Formula & Space group & Functional & Distance to the convex hull [meV atom⁻¹] & Cohesive energy E$_{c}$ [eV per atom] & Mass density [g/cm³] & Spin-orbit-corrected formation energy per atom [eV per atom] & expt. \\
\hline
orthorhombic Te$_{2}$SO$_{7}$ & Pmn2$_{1}$, orthorhombic & r2SCAN+rVV10 & 16 & 4.05 & 4.85 & -1.238 & density 4.61 g/cm³ (calculated from X-ray cell) \\
monoclinic tristrontium tungstate & P2$_{1}$/c, monoclinic & DFT-r2SCAN & 6 & 6.03 & 6.11 & -2.982 & - \\